{"compound": "Zr2Mo3Si4", "space_group": "#14", "method": "r²SCAN", "density of states within about 0.4 eV of the Fermi level [states/eV per atom]": 0.548}
{"compound": "Pd5AuIn6", "space_group": "#10", "method": "HSEsol", "density of states within about 0.4 eV of the Fermi level [states/eV per atom]": 0.238}
{"compound": "MnVCrWO8", "space_group": "Cmm2", "method": "r²SCAN", "remark": "doubtful: the average over energy may be far from the value at the Fermi level itself, and can even change the other way", "density of states within about 0.4 eV of the Fermi level [states/eV per atom]": 0.233}
{"compound": "anti-ThCr2Si2-type La2BiO2", "method": "vdW-DF-cx", "density of states within about 0.4 eV of the Fermi level [states/eV per atom]": 0.164}
{"compound": "Y3Ir", "space_group": "#62", "method": "HSE06", "density of states within about 0.4 eV of the Fermi level [states/eV per atom]": 0.780}
{"compound": "1T-TiTe2", "space_group": "P-3m1", "method": "r2SCAN+rVV10", "density of states within about 0.4 eV of the Fermi level [states/eV per atom]": 0.456}
{"compound": "NiHfP2", "space_group": "P4/nmm", "method": "r²SCAN", "remark": "doubtful: the average over energy may be far from the value at the Fermi level itself, and can even change the other way", "density of states within about 0.4 eV of the Fermi level [states/eV per atom]": 0.477}
{"compound": "ordered CaHf0.5Zr0.5Sb2", "space_group": "#10", "system": "neutral zirconium-on-hafnium antisite defect, 32-atom simulation cell", "method": "SCAN+rVV10", "density of states within about 0.4 eV of the Fermi level [states/eV per atom]": 0.235}
{"compound": "CoNi14Cu", "space_group": "#38", "system": "neutral copper-on-nickel antisite defect (site 6 of 7), 48-atom simulation cell", "method": "PBEsol", "density of states within about 0.4 eV of the Fermi level [states/eV per atom]": 1.468, "spin polarisation near the Fermi level [%]": -64.07, "net spin moment of the cell [μB]": 29.52, "largest spin moment on one atom [μB]": 1.751}
{"compound": "C14 TaCo2", "space_group": "#194", "system": "cobalt-site zinc (site 1 of 2), 1 out of 24", "method": "HSE06", "density of states within about 0.4 eV of the Fermi level [states/eV per atom]": 0.427, "spin polarisation near the Fermi level [%]": 6.74, "net spin moment of the cell [μB]": 56.17, "largest spin moment on one atom [μB]": 2.248}
{"compound": "YRuPdSi2", "space_group": "I-4m2", "system": "neutral H interstitial, 25-atom cell", "method": "HSEsol", "density of states within about 0.4 eV of the Fermi level [states/eV per atom]": 0.299}
{"compound": "CoAg", "space_group": "#164", "method": "r²SCAN", "density of states within about 0.4 eV of the Fermi level [states/eV per atom]": 0.611, "spin polarisation near the Fermi level [%]": -57.61, "largest spin moment on one atom [μB]": 2.033}
{"compound": "Co2ZrSi2", "space_group": "#139", "system": "zirconium-site cadmium, 1 out of 5", "method": "PBEsol", "density of states within about 0.4 eV of the Fermi level [states/eV per atom]": 0.550}
{"compound": "NbMo2Se4Te2", "system": "neutral vacant molybdenum site (next to 6 Se) in a sheet, 27-atom simulation cell", "method": "PBEsol", "density of states within about 0.4 eV of the Fermi level [states/eV per atom]": 0.479}
{"compound": "Hf3Zr3CN5", "space_group": "P3m1", "system": "neutral Hf vacancy (site 1 of 3), 36-atom cell", "method": "r2SCAN+SOC", "density of states within about 0.4 eV of the Fermi level [states/eV per atom]": 0.237}
{"compound": "Mo5Ru8Co", "space_group": "Cm", "method": "r2SCAN+rVV10", "density of states within about 0.4 eV of the Fermi level [states/eV per atom]": 0.951}